Calculated properties

- gaseous CuH(dmap), name: (1-dimethylamino-2-propoxo)hydridocopper: binary-encounter-Bethe (BEB) theory on G0W0 levels//ωB97X-D3(BJ) (remark: not checked against measurements) electron-impact ionization rate coefficient (Maxwellian electrons, kT = 2 eV) 5.1e-16 m³/s, electron-impact ionization rate coefficient (Maxwellian electrons, kT = 3 eV) 3.9e-15 m³/s, electron-impact ionization rate coefficient (Maxwellian electrons, kT = 5 eV) 2.5e-14 m³/s, electron-impact ionization rate coefficient (Maxwellian electrons, kT = 10 eV) 1.3e-13 m³/s
- gaseous Ge(CH2tBu)Cl3, name: trichloro(neopentyl)germane: binary-encounter-Bethe (BEB) theory on G0W0 levels//ωB97X-D3(BJ) (remark: not checked against measurements) electron-impact ionization rate coefficient (Maxwellian electrons, kT = 2 eV) 4.1e-16 m³/s, electron-impact ionization rate coefficient (Maxwellian electrons, kT = 3 eV) 4.3e-15 m³/s, electron-impact ionization rate coefficient (Maxwellian electrons, kT = 5 eV) 3.3e-14 m³/s, electron-impact ionization rate coefficient (Maxwellian electrons, kT = 10 eV) 1.8e-13 m³/s
- gaseous MoCl5(SMe2), name: pentachloro(dimethyl sulfide)molybdenum: binary-encounter-Bethe (BEB) theory on Hartree-Fock orbitals with an ωB97M-V threshold (remark: not checked against measurements; its ionization threshold is unsure) electron-impact ionization rate coefficient (Maxwellian electrons, kT = 2 eV) 4.6e-16 m³/s, electron-impact ionization rate coefficient (Maxwellian electrons, kT = 3 eV) 4.4e-15 m³/s
- gaseous SiH3(OH), name: silanol: binary-encounter-Bethe (BEB) theory on G0W0 levels//ωB97X-D3(BJ) (remark: not checked against measurements) electron-impact ionization rate coefficient (Maxwellian electrons, kT = 2 eV) 7.5e-17 m³/s, electron-impact ionization rate coefficient (Maxwellian electrons, kT = 3 eV) 8.3e-16 m³/s, electron-impact ionization rate coefficient (Maxwellian electrons, kT = 5 eV) 6.6e-15 m³/s, electron-impact ionization rate coefficient (Maxwellian electrons, kT = 10 eV) 3.9e-14 m³/s